First-principles data

| formula | symmetry | case | theory | remark | average electron effective mass [mₑ] | observed |
|---|---|---|---|---|---|---|
| HAlSeO<sub>5</sub> | C2/c | - | PBEsol+D3(BJ) | - | 0.50 | - |
| Na2HfF6 | Immm | - | GGA-PBEsol | - | 4.00 | - |
| SnGeSTe | Pm | - | rev-vdW-DF2 | - | 0.27 | - |
| magnesium aluminium oxide spinel | Fd-3m | under biaxial strain of -0.5% in the (110) plane | SCAN | - | 0.39 | - |
| Pb<sub>2</sub>AlNbO<sub>6</sub> | Fm-3m | - | WC | - | 0.55 | - |
| MgSn2I6 | C2/m | - | rev-vdW-DF2 | - | 0.42 | - |
| wurtzstannite CZGeS | - | - | r²SCAN | - | 0.19 | - |
| Ga<sub>4</sub>Al<sub>3</sub>As<sub>7</sub> | R3 | at 4 gigapascals | GGA-PBEsol | - | 0.33 | - |
| PbZnSSe | R3m | at 0.5 gigapascals | rev-vdW-DF2 | - | 0.61 | - |
| C4H4Cl2 | P-1 | - | HSE06+D3 | - | 1.31 | - |
| Cd2TeSO8 | P-4m2 | at 1 GPa | r²SCAN | doubtful: the cell may not be fully relaxed | 0.51 | - |
| iron trigallide | P4<sub>2</sub>/mnm | -0.75% strain applied along the [100] axis | r²SCAN | - | 0.93 | - |
| Mg<sub>3</sub>Sb<sub>2</sub>O<sub>8</sub> | Cmce | - | GGA-PBEsol | - | 0.30 | - |
| C<sub>6</sub>H<sub>2</sub>F<sub>4</sub>O<sub>2</sub> | P2<sub>1</sub>/c | at 3 gigapascals | r²SCAN+D3(BJ) | - | 0.59 | - |
| KSbF6 | R-3 | - | BLYP+U | - | 0.95 | - |
| orthorhombic indium(II) sulfide | - | - | HSE06 | - | 0.25 | electron mass = 0.4 m_e (orthorhombic) |